Calculated properties

Calculations on a Cl atom (bonded to Ta, and to Hf of the surface; Cl-Ta 2.40 Å, Cl-surface Hf 2.85 Å) of intact adsorbed TaCl5 on bare, unpassivated (001) surface of the monoclinic polymorph of HfO₂ (surface coverage 0.95 nm⁻²) with HSE06 ΔSCF on r2SCAN+rVV10 geometries (remark: not checked against measurements; the surface is metastable, as it has a lower form; at best metastable, as a reacted form is lower) yield a Cl 2p3/2 BE shift from the 5-atom average of Cl bonded to Ta in gas-phase TaCl₅ of -1.15 eV.
With HSE06 on r2SCAN geometries, we obtain for a Ga atom (bonded to 4 O; 3.38 Å from the defect) at interstitial H (charge -1; as H on metal; nearest metals Zn at 1.7 Å, Zn at 1.7 Å, Ga at 3.1 Å, Ga at 3.2 Å and Ga at 3.4 Å) in amorphous Ga-Zn oxide (Ga:Zn = 1:1) (remark: such values missed their lab check; a learned potential made the glass; usually not the lowest form at this charge) a quadrupole interaction constant C_Q of the ⁷¹Ga nucleus of 15.1 MHz.
With HSE06 hybrid DFT, we obtain for Nb on Zr's site next to a vacancy of O in monoclinic ZrO2 in P21/c (charge -1, spin 1, on the O site with 4 Zr at a mean 2.21 Å, about C1 symmetry, nucleus: O with 2 Zr at 2.01 to 2.09 Å and 1 Nb at 2.14 Å, 2.14 Å from the atom with the most spin) a ¹⁷O A_iso of 2.57 MHz, an anisotropic part b of the ¹⁷O hyperfine interaction (A∥ = a_iso + 2b) of -1.52 MHz, a ¹⁷O quadrupolar coupling constant C_Q of -1.36 MHz, an EFG asymmetry parameter η of 0.39, a spin density integrated over the atom's Voronoi cell of 0.070 electrons and a s-orbital spin population in the atom's PAW sphere of -0.001 electrons.
With r2SCAN+rVV10, we obtain for a surface Cl atom (bonded to Ti of the adsorbate; 2.8 Å above the adsorbate-free surface's top heavy atom) beside reacted TiI4 (split into ClI3Ti (with Cl from the slab, with no bond to the surface) and I (on Si)) on Cl-terminated Si(100)-(2×1) (one Cl per dimer atom) (surface coverage 0.85 nm⁻²) (remark: other products may be lower) a substrate–adsorbate bond distance d(Cl–Ti) of 2.18 Å.
Calculations on interfacial P in the Rh(111)/two-layer graphene coincidence supercell (0.81 nm² per solute atom, 13:16 coincidence of surface unit cells, 13.9° in-plane rotation, strain in graphene of -1.6% and -1.6%) with r2SCAN+rVV10 (remark: the same calculation in r2SCAN missed its lab check; an idealized interface, with no sites tried inside the graphene; the host has moments that may be an artifact) yield a Rice-Wang strengthening energy per solute atom (positive = strengthening, negative = embrittling), solute remaining on the Rh surface of -0.58 eV and a ΔW_sep per unit area, solute staying with the Rh slab on separation of -0.12 J m-2.
Calculations on an O atom (of a hydroxyl; neighbours In at 2.26 Å (which has 6 O), In at 2.30 Å (5 O), In at 2.33 Å (6 O); H at 1.007 Å; 1.01 Å from the defect) at interstitial H (charge +1; as a hydroxyl; nearest metals In at 2.6 Å, In at 2.7 Å, In at 2.8 Å, In at 2.9 Å and In at 3.0 Å) in amorphous indium zinc oxide with an atomic In:Zn ratio of 5:1 with LAK with a full core hole on r2SCAN geometries (remark: such values missed their lab check; a learned potential made the glass) yield an O K-edge XAS onset shift vs. the same atom in the defect-free structure of 2.00 eV and an O K-edge XAS spectral centroid relative to that of the same atom in the absence of the defect of 1.30 eV.
Calculations on Si-doped monoclinic Hf₀.₅Zr₀.₅O₂ (P21/c) with 6.25% of cation sites doped and uncompensated O vacancies on 1.56% of O sites (zero stress, one Hf₁₅Zr₁₅Si₂O₆₃ special quasirandom structure (SQS)) with DFT-LDA (remark: not checked against measurements) yield a total energy relative to the ferroelectric orthorhombic phase (Pca21) of -42.0 meV per formula unit.
Calculations on one Ar atom in non-crystalline Na₂Si₂O₅ (solute at rest in its lowest-energy site in one amorphous cell, centred 2.63 Å from the nearest atom of the solute-free host, minimum solute–host separation r(Ar–Na) = 2.80 Å) with r2SCAN+rVV10 (remark: a learned potential made the glass) yield a net Bader charge of the argon atom of -0.02 e, a largest single-atom displacement of the glass network of 0.26 Å and a distortion energy of the glass matrix of 0.09 eV.
Calculations on Ca migration by the vacancy mechanism in NbC in Fm-3m (on Nb's site, paired with a vacancy of Nb) with r2SCAN meta-GGA (remark: not checked against measurements) yield a solute–vacancy binding energy (positive = attractive) of -0.07 eV.
With DD-PBE0 on HSE06 geometries, we obtain for the Ca–Fe complex (Ca_Ga–Fe_Ga) in wurtzite GaN (charge -1, spin 5/2, about Cs symmetry, nucleus: Ga with 4 N at 1.94 to 1.96 Å, 3.19 Å from the atom with the most spin, mean of 2 alike) (remark: the isotropic part lacks core polarization) an isotropic hyperfine parameter a(⁶⁹Ga) of 6.64 MHz and a Ga-69 dipolar hyperfine constant A_dip (A∥ = A_iso + 2A_dip) of 0.96 MHz.
Calculations on the gas-phase abstraction Al(CH3)2Cl + CF3 → Al(CH2)(CH3)Cl + CHF3 with transition-state theory with Eckart tunneling on PW6B95-D3(BJ)//ωB97X-D3(BJ) yield a log10 k at 100 °C (high-pressure limit, k in cm³ molecule⁻¹ s⁻¹) of -18.4, a log10 k at 200 °C (high-pressure limit, k in cm³ molecule⁻¹ s⁻¹) of -17.7, a log10 k at 300 °C (high-pressure limit, k in cm³ molecule⁻¹ s⁻¹) of -17.2 and a log10 k at 400 °C (high-pressure limit, k in cm³ molecule⁻¹ s⁻¹) of -16.8.
With TASK on r2SCAN geometries, we obtain for I-doped SnO₂ (P42/mnm, 2.08% of O sites substituted, 1.1×10²¹ cm⁻³) (neutral-dopant supercell, cell held at the pristine r2SCAN lattice, mirror-only site symmetry, spin-orbit coupling omitted) (remark: not checked against measurements; another form is close in energy, and other methods may prefer it) a ΔE_VBM (doped minus undoped, host cores aligned) of -0.135 eV, a spectral weight P_Km(k) of the valence band edge state of 65 %, an I character at the top of the valence band of 6.9 %, a host-core-aligned shift of the conduction band minimum (CBM) with doping of -0.012 eV, a fraction of spectral weight preserved at the conduction band edge of 96 % and an atom-projected weight of I at the conduction band edge E_C of 2.1 %.
Calculations on an O atom (bonded to 2 In and 2 Zn; 2.60 Å from the defect) at an O vacancy holding two H (charge 0; as two H on metals; the missing O was bonded to 4 In; nearest metals In at 2.1 Å, In at 2.3 Å, In at 2.4 Å, In at 2.8 Å and Zn at 3.7 Å) in amorphous indium zinc oxide with an atomic In:Zn ratio of 2:1 with r2SCAN meta-GGA (remark: not checked against measurements; a learned potential made the glass; with the core hole its sign may differ) yield an O 1s binding energy shift without final-state effects, relative to the O average in the defect-free film of 0.04 eV and an initial-state ΔBE(O 1s) vs. the same atom without the defect of 0.31 eV.
Calculations on the 13 non-hydroxyl O atoms (those within 4 Å of the defect) at interstitial H (charge +1; as a hydroxyl; nearest metals Ga at 2.4 Å, Ga at 2.5 Å, Ga at 2.6 Å, Ga at 2.8 Å and Ga at 3.1 Å) in amorphous indium gallium oxide with an atomic In:Ga ratio of 1:5 with r2SCAN meta-GGA (remark: not checked against measurements; a learned potential made the glass; includes a lasting rearrangement of the glass; without the cell's charged background, about 0.2 eV higher per unit of positive charge) yield an average initial-state O 1s core-level binding energy shift relative to the same atoms in the defect-free structure of -0.06 eV.
Calculations on the gas-phase activation of CH₄ by Ir(acac) to give the oxidative addition product IrH(acac)(CH₃) (acac: acetylacetonate) with r2SCAN-D4//ωB97X-D3(BJ) (remark: the same calculation in ωB97M-V missed its lab check on activation energies) yield an enthalpy change at 298 K from the separated reactants to the singlet activated complex of step 2 of 2 of -86.3 kJ mol⁻¹.
With r2SCAN+rVV10, we obtain for one HF molecule in non-crystalline As₂Se₃ (saddle point at a single cell's diffusion bottleneck, whose center is 1.81 Å from the closest atom of the guest-free glass, closest contact d(H–Se) = 2.14 Å) (remark: a learned potential made the glass; a lower path may be missing) a rigid-host harmonic ω_max of the guest of 3330 cm-1, a 2nd highest harmonic vibrational wavenumber of the guest in the rigid glass of 600 cm-1, a 3rd highest harmonic frequency of the guest (host atoms fixed) of 500 cm-1, a 4th highest harmonic vibrational wavenumber of the guest in the rigid glass of 250 cm-1 and a 5th highest harmonic vibrational wavenumber of the guest in the rigid glass of 90 cm-1.